## cubic thallium(I) chloride [Fm-3m, No. 225], point defect V_Tl (q = 0), 32-atom cell
PBE results
calculated widest gap near the Fermi level: 2.554 eV
calculated gap between filled and empty levels: 0.000 eV
experiment: undoped TlCl (cubic, Pm-3m): band gap = 3.2 eV

## Pt₂SnS₂Te₄, nanosheet
HSE06 results
calculated band gap: 1.6 eV

## cubic Ga₄SbAs₃ [P-43m, No. 215]
PET-OMat-S (machine-learned potential) results
transverse speed of sound in a polycrystal: 2.617 km/s
elastic Debye temperature: 293.9 K

## rhombohedral AlBSb₂ [R3m, No. 160]
r²SCAN results
lattice constant a: 4.032 Å
lattice constant c: 20.31 Å
density: 4.902 g/cm³
mean distance to the nearest neighbour: 2.398 Å
shortest distance between two atoms: 2.295 Å

## beta-Si3N4 [P63/m], neutral N-on-Si antisite, 28-atom cell
PBE results
remark: doubtful
calculated widest gap near the Fermi level: 0.886 eV
experiment: undoped Si3N4 (amorphous): band gap = 5.0 eV (298 K)

## SnSi3C4 [P-43m], B substituting for C, 1 in 16
PBE results
remark: doubtful
net spin moment of the cell: 0.481 μB
largest spin moment on one atom: 0.092 μB

## rhombohedral CrNaSSe [R3m, No. 160]
LDA results
largest spin moment on one atom: 2.955 μB

## Ga3Al2P2As3 [Cm], neutral As-on-P antisite (next to 3 Al and 1 Ga), 30-atom cell, from the pure elements
PET-OMat-S (machine-learned potential) results
formation energy: 0.2 eV

## orthorhombic NbYSi₄ [Amm2, No. 38]
RPBE results
remark: doubtful
density of states within about 0.2 eV of the Fermi level: 0.188 states/eV per atom

## trigonal Zn₅MgO₆ [P3m1, No. 156]
PBE0 results
calculated widest gap near the Fermi level: 3.471 eV
calculated gap between filled and empty levels: 3.471 eV

## Laves phase CsBi2 [Fd-3m], neutral Bi interstitial, 24-atom cell
WC results
remark: doubtful
density of states within about 0.4 eV of the Fermi level: 0.449 states/eV per atom

## D022 VAl3 [I4/mmm], (100) surface, 9.4 Å film
PBE results
calculated band gap: 0.0 eV